First-principles data

Mo3Al (space group No. 223), H_i diffusion, tunneling neglected | PBEsol + harmonic transition-state theory on rescaled r²SCAN geometries and vibrations (remark: not checked against measurements) | log10 of the diffusion coefficient in m²/s at 100 °C: -11.5 | log10 of the diffusion coefficient in m²/s at 400 °C: -9.4 | log10 of the diffusion coefficient in m²/s at 800 °C: -8.4 | diffusion activation energy Q (from the slope of the Arrhenius plot at 400 °C): 0.35 eV | log10 D_0 (D_0 in m²/s, T = 400 °C): -6.8
NiSi(010) (MnP prototype) with randomly placed, subsequently annealed F atoms at an areal density of 7.9 per nm², sample-averaged (N = 2), 114 Å² surface area per cell | r2SCAN meta-GGA | mean Ni–F bond distance across the interface between added atoms and substrate: 2.13 Å | mean Si–F bond distance across the interface between added atoms and substrate: 1.60 Å
*RuOF → *RuF + *O on Ru(0001) predosed with oxygen to 3.9 atoms nm⁻², supercell area of 1.02 nm² | optB88-vdW//rev-vdW-DF2 (remark: the same calculation in rev-vdW-DF2 missed its lab check on clean surfaces' barriers) | E_a from the adsorbed reactant: 0.34 eV | transition-state energy relative to the separately adsorbed products: 0.53 eV | ΔΔE_TS (covered − clean, each vs. gas phase): 0.76 eV
TaN(10-11) surface reaction CHNH2* → CNH2* + H* (ε phase, N-terminated slab) | rev-vdW-DF2 (remark: this method missed its lab check) | E_a from the adsorbed reactant: 0.96 eV
gas-phase dissociative electron attachment e⁻ + SiMe3(CH2tBu) → SiMe2(CH2tBu)⁻ + CH3 | r²SCAN-D4//ωB97X-D3(BJ) (remark: not checked against measurements) | 0 K thermochemical limit for the reaction: 2.72 eV
HfZrO4 (space group Cmmm), interstitial Ta | HSE06 hybrid DFT (remark: a lower state may be missing; a further charge may be stable; this method missed its lab check) | maximum stable charge state: 5 e
the gas-phase dissociative electron attachment e⁻ + SiCl3(OMe) → SiCl2(OMe)⁻ + Cl | ωB97M-V//ωB97X-D3(BJ) (remark: not checked against measurements) | 0 K thermochemical limit for the reaction: 2.21 eV
Pt(OH)2 + O⁻ channel of DEA to gaseous PtO(OH)2 | ωB97M-V//ωB97X-D3(BJ) (remark: not checked against measurements; unsure, as CCSD(T) disagrees; a ground state's spin is unsure) | 0 K thermochemical limit for the reaction: 1.34 eV
wz-CoO(0001) with 5.7 bridging OH nm⁻², as a model of the native oxide on cobalt, reaction [C6H5N]H* + HfCl4 → [C6H5N]HfCl3* + HCl at a full inhibitor layer of aniline (bound by aniline + OH* → C6H6N* + H2O; 3.6 per nm²), surface cell area 1.40 nm² | HSE06-D3(BJ)//r²SCAN+rVV10 (remark: not checked against measurements; other bonds change too) | E(separated products) − E(separated reactants): 1.31 eV
clean Si(111)-2×2 with adatoms, reaction NH3(g) → NH2* + H* (dissociative adsorption; NH2 goes to the Si adatom and H to the Si rest atom) at an adatom and the nearest rest atom (bare Si and bare Si), cell area 1.54 nm² | r²SCAN+rVV10 (remark: this method missed its lab check on barriers; a spin crossing wasn't calculated) | transition-state energy relative to the separated reactants: -0.32 eV | activation barrier for the reverse reaction: 1.80 eV
Cd substitutional at the Sn site of freestanding single-layer 1T-SnSe2 | r²SCAN+rVV10 | q at E_F = E_VBM + E_g/2: 0.00 e
c-boron nitride, O_N, defect charge of +1 | r2SCAN meta-GGA (remark: such values missed their lab check, which had only other elements) | B 1s core-electron binding energy shift ΔCEBE referenced to defect-free bulk (initial-state model, mean of 4 atoms at a distance of 1.6 Å from the defect centre): 1.57 eV
(101) surface of α-cristobalite SiO2 with 4.9 fluorine atoms per square nanometer, etch step (*O)2SiF2 + HCl(g) → (*O)SiClF2 + *OH (HCl breaking the Si-O back bond; once the site has reacted with 1 HF), cell area 1.63 nm² | r²SCAN+rVV10 | barrier ZPE correction (referenced to the adsorbed initial state): -0.01 eV | zero-point energy correction to the TS energy with respect to the isolated reactants: 0.01 eV | zero-point energy correction to the adsorption energy prior to reaction: 0.03 eV | ΔZPE of reaction, from isolated reactants to product: 0.13 eV
AlN(0001), with NH2 on three in four of the top Al atoms and NH3 on the rest, reaction N-H* + HfCpCl3 → N-HfCl3* + CpH (HfCpCl3 = trichloro(cyclopentadienyl)hafnium), 1.00 nm² cell | HSE06-D3(BJ)//r²SCAN+rVV10 (remark: r2SCAN+rVV10 missed its lab check on barriers; the polar slab has an unscreened field; the saddle may be that of another motion) | activation barrier from the adsorbed state: 1.45 eV | transition-state energy relative to the separated reactants: 0.72 eV
aminated monoclinic HfO2(001), with 3.8 bridging NH2 and 3.8 bridging OH per nm², reaction NH2* + aniline → NHPh* + NH3, 1.06 nm² cell, gas at 10 Pa | transition-state theory on optB88-vdW//r²SCAN+rVV10 (remark: r2SCAN+rVV10 missed its lab check on sticking probabilities; the slab has a lower form) | log10 of the site-normalized net reaction rate in s⁻¹ at 150 °C, with competing channels neglected: 0.8 | log10 of the site-normalized net reaction rate in s⁻¹ at 250 °C, with competing channels neglected: 0.5 | log10 of the site-normalized net reaction rate in s⁻¹ at 350 °C, with competing channels neglected: 0.3 | log10 of the site-normalized net reaction rate in s⁻¹ at 450 °C, with competing channels neglected: 0.2
amorphous InGaZnO4 quenched at 3 K/ps, hydroxyl's O at interstitial H (charge -1; with two electrons trapped on metals) | LAK ΔSCF on r²SCAN geometries (remark: a learned potential made the glass; without the cell's charged background, about 0.2 eV higher per unit of positive charge; some sites may ionize in a larger cell; some sites aren't minima in HSE06; most sites include a lasting rearrangement of the glass; most sites are probably less stable than at charge +1) | mean core-level binding-energy shift ΔE_B of O 1s (3 sites bonded to 1 In and 1 Zn, zero at the O average of the defect-free film): 0.31 eV | mean core-level binding-energy shift ΔE_B of O 1s (3 sites bonded to 1 In and 2 Zn, zero at the O average of the defect-free film): 0.83 eV
wz-GaN:Mg,Ti with 8.33% Mg and 8.33% Ti as percentages of all cation sites, (0001) growth plane, -2% biaxial strain, disorder represented by a single quasi-random Ga40Mg4Ti4N48 supercell | DFT-LDA (remark: not checked against measurements) | κ_⊥ (static, perpendicular to c, fixed strain): 10.04 | κ_33 (static, fixed strain): 11.75
Be–Au pair (neutral atoms, isolated), lowest electronic state found, relative to the separated-atom limit | scalar-relativistic Hartree-Fock (remark: not checked against measurements) | interaction potential at an internuclear distance of 1.6 Å: 1.430 eV | interaction potential at an internuclear distance of 1.8 Å: -0.458 eV
gas-phase reaction Sc(MeCp)3 → Sc(MeCp)2 + MeCp | CCSD(T)//PBE0-D3(BJ) (remark: not checked against measurements) | ΔH_rxn at 298 K: 312.4 kJ mol⁻¹
N2H4/Mo(111) adsorption system | rev-vdW-DF2 | minimum bond length from adsorbed-species nitrogen to surface molybdenum: 2.40 Å | maximum N–H bond distance in the adsorbate: 1.04 Å | internal N-N bond length of the adsorbate: 1.47 Å
the gas-phase reaction ReF5 → ReF4 + F | a collision-limit estimate on PBE0-D3(BJ) (remark: not checked against measurements) | upper bound on log10(k∞/s⁻¹) at 200 °C: -24.5 | upper bound on log10(k∞/s⁻¹) at 300 °C: -17.3 | upper bound on log10(k∞/s⁻¹) at 400 °C: -12.3
reaction SiF* + H* → HF* + Si* on Si-terminated Mo5Si3(110) | r²SCAN+rVV10//rev-vdW-DF2 (remark: not checked against measurements) | reaction energy E_rxn, non-interacting separate adsorbates: 2.14 eV
antiparallel bilayer of GaSe-type AlTe on InSe in AbbA AccA stacking, stacking sequence read from the bottom up, capital letters denote anions, lattice-matched by strain | HSE06-D3(BJ) on r²SCAN+rVV10 geometries (remark: not checked against measurements) | ΔV (top vacuum − bottom vacuum): 41.1 mV
reaction WCl6(g) + 2 SiCl4(g) + 7 H2(g) → WSi2(s) + 14 HCl(g) | optB88-vdW//rev-vdW-DF2 (remark: this method missed its lab check, putting depositions too far uphill) | ΔE_el for the reaction: 7.27 eV | Δ_rG at 200 °C, p_i = 1 bar for every gas: 4.15 eV | Δ_rG at 300 °C, p_i = 1 bar for every gas: 3.50 eV | Δ_rG at 400 °C, p_i = 1 bar for every gas: 2.86 eV
pristine C54-TiSi2(001), reaction Mo(MeCp)(CO)2(NO) → Mo(MeCp)(CO)2* + NO* (Mo(MeCp)(CO)2(NO) = dicarbonyl(methylcyclopentadienyl)(nitrosyl)molybdenum), surface cell area 1.57 nm² | optB88-vdW//r²SCAN+rVV10 (remark: r2SCAN+rVV10 missed its lab check on barriers; from a constrained structure, not a true saddle; the slab has a lower form) | transition-state energy relative to the separated reactants: -3.98 eV
the gas-phase dissociative electron attachment e⁻ + BBr3(py) → BBr2(py)⁻ + Br, py: pyridine | r²SCAN-D4//ωB97X-D3(BJ) (remark: not checked against measurements) | 0 K thermochemical limit for the reaction: 1.96 eV
reaction Si2* → 2 Si* on Si-terminated NbSi2(10-12) | r²SCAN+rVV10//rev-vdW-DF2 (remark: the same calculation in rev-vdW-DF2 missed its lab check; the saddle has no imaginary mode on a rigid slab) | E_a from the adsorbed reactant: 0.65 eV
gaseous ScCl2(NCO), name: dichloro(isocyanato)scandium | CCSD(T)//ωB97X-D3(BJ) (remark: not checked against measurements) | ionisation energy (vertical): 11.18 eV | adiabatic IP: 10.70 eV | vertical electron affinity (VEA): 1.53 eV | adiabatic electron affinity: 1.79 eV | E(neutral) − E(anion) at the anion's equilibrium geometry: 2.14 eV
HI on Co/Si-terminated CoSi2(110) | r²SCAN+rVV10//rev-vdW-DF2 (remark: the same calculation in rev-vdW-DF2 missed its lab check on binding energies; some starts fell apart, so it may be short-lived) | harmonic ΔG_ads at 200 °C, 10 Pa: 0.48 eV | harmonic ΔG_ads at 300 °C, 10 Pa: 0.69 eV | harmonic ΔG_ads at 400 °C, 10 Pa: 0.90 eV
gaseous InF3(py), py: pyridine | PBE0-D3(BJ) | shortest In-F bond in the coordination sphere of the central atom: 1.947 Å | upper end of the range of central In to ligand F distances: 1.957 Å | In-N bond length (central atom to ligand): 2.232 Å | intrinsic atomic orbital charge on the central In: 1.59 e | QTAIM charge on the central In: 2.05 e
interstitial O at the Σ7 (321)[-111] symmetric tilt grain boundary in CsCl-type RuAl, one solute per 1.00 nm² of boundary area | r2SCAN meta-GGA (remark: not checked against measurements) | segregation energy of the most favorable segregation site, with respect to an interstitial site in bulk RuAl (negative for binding): -1.01 eV
4-formula-unit SrTiO3 perovskite supercell with 1 La substituted for Sr and 1 Al for Ti, most favorable arrangement found, cell and ions relaxed, space group P1, referred to pseudo-cubic axes a ≤ b ≤ c | DFT (PBEsol) (remark: not checked against measurements) | unit cell parameter a: 3.845 Å | unit-cell dimension b: 3.848 Å | length of lattice vector c: 3.886 Å | V per formula unit: 57.50 Å^3 | mean angle subtended at a shared anion by adjacent octahedral cations: 169.9 ° | largest cell-angle deviation Δθ_max from 90°: 0.1 °